Simulation summary

DFT (PBE) gives AgCuO (Cmme, #67) (remark: doubtful: the cell and its end members may not have kept one structure) an energy of mixing from Cu2O and Ag2O in the Pn-3m structure of -29.31 meV/atom.